Calculated properties

| formula | method | length of the newly formed Al–C bond in the first product [angstrom] | MBO(Al–C) for the new bond in the first product | Hirshfeld stockholder charge on the first product's aluminum atom [e] | In-O bond length in the second product (bond formed by the reaction) [angstrom] | Mayer bond order of the new In-O bond in the second product | q$_{Hirshfeld}$(In) in product 2 [e] |
|---|---|---|---|---|---|---|---|
| the gas-phase ligand exchange Al(CH3CH(CH3)O)(CH3)2 + In(CH3)3 → Al(CH3)3 + In(CH3CH(CH3)O)(CH3)2 | ωB97X-D3(BJ) | 1.96 | 1.06 | 0.59 | 2.00 | 0.88 | 0.64 |